DFT results

Mo13O33 [P1] / r²SCAN+U (remark: the magnetic order is undecided) / maximum on-site magnetic moment 1.30 μB / volume magnetization μ_0M 0.00 T
Hf2TcFe3 [P6_3/mmc] / r²SCAN / maximum on-site magnetic moment 2.49 μB / volume magnetization μ_0M 0.00 T / spin polarization ratio at the Fermi energy (absolute value) 0.00 % / ferromagnetic stabilization energy relative to the lowest competing magnetic order -9 meV per magnetic atom
hexagonal FeInO3 / r²SCAN / maximum on-site magnetic moment 3.68 μB / volume magnetization μ_0M 0.00 T / ferromagnetic stabilization energy relative to the lowest competing magnetic order -272 meV per magnetic atom
TiCoGe [P-62m] / r²SCAN / maximum on-site magnetic moment 1.18 μB / volume magnetization μ_0M 0.00 T / spin polarization ratio at the Fermi energy (absolute value) 0.00 % / ferromagnetic stabilization energy relative to the lowest competing magnetic order -41 meV per magnetic atom
V3MoO4(AsO4)4 [P2] / r²SCAN+rVV10 / maximum on-site magnetic moment 0.35 μB / volume magnetization μ_0M 0.00 T / ferromagnetic stabilization energy relative to the lowest competing magnetic order -14 meV per magnetic atom
GdB2 [P6/mmm] / r²SCAN / maximum on-site magnetic moment 7.09 μB / volume magnetization μ_0M 2.31 T / spin polarization ratio at the Fermi energy (absolute value) 37 % / ferromagnetic stabilization energy relative to the lowest competing magnetic order 17 meV per magnetic atom
A15 Cr3Ir / r²SCAN / maximum on-site magnetic moment 2.04 μB / volume magnetization μ_0M 0.00 T / spin polarization ratio at the Fermi energy (absolute value) 0.00 % / ferromagnetic stabilization energy relative to the lowest competing magnetic order -231 meV per magnetic atom
Ti5Co2Zn4 [I4/mmm] / r²SCAN (remark: the magnetic order is undecided) / maximum on-site magnetic moment 1.40 μB / volume magnetization μ_0M 0.00 T / spin polarization ratio at the Fermi energy (absolute value) 0.00 % / ferromagnetic stabilization energy relative to the lowest competing magnetic order -14 meV per magnetic atom
Li5Ni2Fe5O12 [C2] / r²SCAN+U / maximum on-site magnetic moment 3.98 μB / volume magnetization μ_0M 0.00 T / ferromagnetic stabilization energy relative to the lowest competing magnetic order -80 meV per magnetic atom
SrCa7V8O16 [C2] / r²SCAN / maximum on-site magnetic moment 2.14 μB / volume magnetization μ_0M 0.00 T / ferromagnetic stabilization energy relative to the lowest competing magnetic order -168 meV per magnetic atom
NiV2O6 [P-1] / HSE06 (remark: the magnetic order is undecided) / maximum on-site magnetic moment 1.70 μB / volume magnetization μ_0M 0.00 T / ferromagnetic stabilization energy relative to the lowest competing magnetic order -1 meV per magnetic atom
Ti5N4 [R-3m] / r²SCAN (remark: the magnetic order is undecided) / maximum on-site magnetic moment 0.17 μB / volume magnetization μ_0M 0.00 T / spin polarization ratio at the Fermi energy (absolute value) 0.00 % / ferromagnetic stabilization energy relative to the lowest competing magnetic order -1 meV per magnetic atom
Y3MgN2 [P63/mmc] / r²SCAN / maximum on-site magnetic moment 0.08 μB / volume magnetization μ_0M 0.00 T / spin polarization ratio at the Fermi energy (absolute value) 0.00 %
Sr2CuVO3S [P4/nmm] / r²SCAN (remark: the magnetic order is undecided) / maximum on-site magnetic moment 1.45 μB / volume magnetization μ_0M 0.00 T / spin polarization ratio at the Fermi energy (absolute value) 0.00 % / ferromagnetic stabilization energy relative to the lowest competing magnetic order -1 meV per magnetic atom
Hg8Cd7MoTe8S8 [P1] / r²SCAN+rVV10 / maximum on-site magnetic moment 1.01 μB / volume magnetization μ_0M 0.02 T
Ti3IrO [I4/mcm] / r²SCAN (remark: the magnetic order is undecided) / maximum on-site magnetic moment 0.15 μB / volume magnetization μ_0M 0.00 T / spin polarization ratio at the Fermi energy (absolute value) 0.00 % / ferromagnetic stabilization energy relative to the lowest competing magnetic order 0.0 meV per magnetic atom
RhTi7(CO3)16 [P-1] / r²SCAN (remark: the magnetic order is undecided) / maximum on-site magnetic moment 0.44 μB / volume magnetization μ_0M 0.01 T / ferromagnetic stabilization energy relative to the lowest competing magnetic order 0.0 meV per magnetic atom
La16FeO16Se3S8 [Cm] / r²SCAN (remark: the magnetic order is undecided) / maximum on-site magnetic moment 2.62 μB / volume magnetization μ_0M 0.05 T / ferromagnetic stabilization energy relative to the lowest competing magnetic order -1 meV per magnetic atom
Ni2Pt3 [I4/mmm] / r²SCAN / maximum on-site magnetic moment 1.02 μB / volume magnetization μ_0M 0.51 T / spin polarization ratio at the Fermi energy (absolute value) 59 % / ferromagnetic stabilization energy relative to the lowest competing magnetic order 13 meV per magnetic atom
Hg3Cd8TcTe12 [P1] / r²SCAN+rVV10 / maximum on-site magnetic moment 3.41 μB / volume magnetization μ_0M 0.00 T / ferromagnetic stabilization energy relative to the lowest competing magnetic order -12 meV per magnetic atom
BaMn3O6 [P2_1/c] / r²SCAN / maximum on-site magnetic moment 3.17 μB / volume magnetization μ_0M 0.00 T / ferromagnetic stabilization energy relative to the lowest competing magnetic order -63 meV per magnetic atom
Ba23Sr8VO32 [P4/mmm] / r²SCAN0 (remark: the magnetic order is undecided) / maximum on-site magnetic moment 2.43 μB / volume magnetization μ_0M 0.03 T
Sc2Zr3N4 [P-3m1] / r²SCAN+rVV10 (remark: the magnetic order is undecided) / maximum on-site magnetic moment 0.06 μB / volume magnetization μ_0M 0.04 T / spin polarization ratio at the Fermi energy (absolute value) 31 %
LaAgO3 [R-3c] / r²SCAN+rVV10 (remark: the magnetic order is undecided) / maximum on-site magnetic moment 0.12 μB / volume magnetization μ_0M 0.00 T / spin polarization ratio at the Fermi energy (absolute value) 0.00 % / ferromagnetic stabilization energy relative to the lowest competing magnetic order 0.0 meV per magnetic atom